Computed values

YZr5In6 (space group Immm, orthorhombic) by r2SCAN meta-GGA -> DOS(EF) 0.61 per eV per atom
Hf2CoCuGe2 (space group P3m1, trigonal) by r2SCAN meta-GGA -> DOS(EF) 0.11 per eV per atom